Simulation summary

## C12H11Cl3N3Ru [P-1]
r2SCAN+rVV10 results
field gradient Vzz (Ru): -24.2 ×10²¹ V/m²
field gradient's asymmetry (Ru): 0.32
quadrupole coupling size (Ru): 269 MHz
highest NQR line (Ru): 79.1 MHz

## TlCuI2Br6 [P-1]
r2SCAN+rVV10 results
field gradient Vzz (Tl): 12.1 ×10²¹ V/m²
field gradient's asymmetry (Tl): 0.88
field gradient Vzz (Cu): -7.83 ×10²¹ V/m²
field gradient's asymmetry (Cu): 0.06
quadrupole coupling size (Cu): 41.7 MHz
highest NQR line (Cu): 20.8 MHz

## BaPt₂ZnIn [I4̄m2]
DFT-r2SCAN results
field gradient Vzz (Ba): 7.97 ×10²¹ V/m²
field gradient's asymmetry (Ba): 0.00
quadrupole coupling size (Ba): 45.5 MHz
highest NQR line (Ba): 22.8 MHz
field gradient Vzz (Zn): 1.31 ×10²¹ V/m²
field gradient's asymmetry (Zn): 0.00

## C₁₁H₁₁N₃O [P2₁]
r2SCAN+rVV10 results
field gradient Vzz (O): -12.5 ×10²¹ V/m²
field gradient's asymmetry (O): 0.84
quadrupole coupling size (O): 7.71 MHz
highest NQR line (O): 2.09 MHz

## K₃Mn₂Br₂Cl₅ [I4/mmm]
r2SCAN+U+rVV10 results
field gradient Vzz (Mn): -0.38 ×10²¹ V/m²
field gradient's asymmetry (Mn): 0.00
quadrupole coupling size (Mn): 3.06 MHz
highest NQR line (Mn): 0.918 MHz
field gradient Vzz (Br): 11.1 ×10²¹ V/m²
field gradient's asymmetry (Br): 0.00

## CsRaPSe₄ [P2₁/m]
r2SCAN+rVV10 results
field gradient Vzz (Cs): -6.50 ×10²¹ V/m²
field gradient's asymmetry (Cs): 0.23
quadrupole coupling size (Cs): 0.539 MHz
highest NQR line (Cs): 0.115 MHz
field gradient Vzz (Ra): -12.7 ×10²¹ V/m²
field gradient's asymmetry (Ra): 0.24

## Nb₂Pd₃ [I4/mmm]
DFT-r2SCAN results
field gradient Vzz (Nb): -0.67 ×10²¹ V/m²
field gradient's asymmetry (Nb): 0.00
quadrupole coupling size (Nb): 5.16 MHz
highest NQR line (Nb): 0.860 MHz

## V₁₂PdGa₃ [Pmmm]
DFT-r2SCAN results
field gradient Vzz (Pd): -1.45 ×10²¹ V/m²
field gradient's asymmetry (Pd): 0.54
quadrupole coupling size (Pd): 23.1 MHz
highest NQR line (Pd): 6.61 MHz